Simulation summary

Compound; Symmetry; Functional; Result
TaOBr3; #136; HSE06; computed minimum vertical gap between the valence and conduction bands 3.32 eV
SiOS; #148; HSE06; computed minimum vertical gap between the valence and conduction bands 5.44 eV
CsAu(CN)2; #166; HSE06; computed minimum vertical gap between the valence and conduction bands 5.06 eV
LuCu2ScS4; P2/m; HSEsol; "computed minimum vertical gap between the valence and conduction bands 2.42 eV; mass per unit volume 5.28 g/cm^3; energy relative to the most stable decomposition products -2 meV atom⁻¹"